Simulation summary

TASK run on an O vacancy with 2 Al in place of 2 Hf beside it near the interface of monoclinic HfO2(001) on amorphous SiO2, 0.7 Å into the monoclinic HfO2 from interface 1 (remark: one site in one model; involves a charge at which the stack's own anions bond to each other; the same calculation in HSE06 missed its lab check) finished: transition level above valence band of monoclinic HfO2 (+2/0) = 0.49 eV